{"formula": "β-Si3N4(0001) with 6.0 Si-H and 6.0 NH per nm²", "case": "etch step (*N)2(*NH)SiH + HF(g) → (*N)2SiHF···*NH2 (HF adding across the Si-N back bond (to *NH)), 1.50 nm² cell", "xc": "r2SCAN+rVV10", "remark": "charges from the smooth valence density", "Bader charge of the reacting Si atom at the transition state [e]": 2.97, "Bader charge of the reacting N atom at the transition state [e]": -1.85, "Bader charge of the reacting F atom at the transition state [e]": -0.82, "Bader charge of the reacting H atom at the transition state [e]": 0.58}
{"formula": "low-cristobalite SiO2(101) with 4.9 Si–CH3 per square nanometre", "case": "etch step (*O)3Si(CH3) + HF(g) + HF(g) → (*O)2SiF(CH3) + *OH + HF(g) (HF breaking the Si-O back bond, with a second HF as the proton's relay), 1.63 nm² cell", "xc": "r2SCAN+rVV10", "remark": "the saddle covers only a later part of the step; charges from the smooth valence density", "Bader charge of the reacting Si atom at the transition state [e]": 3.13, "Bader charge of the reacting O atom at the transition state [e]": -1.49}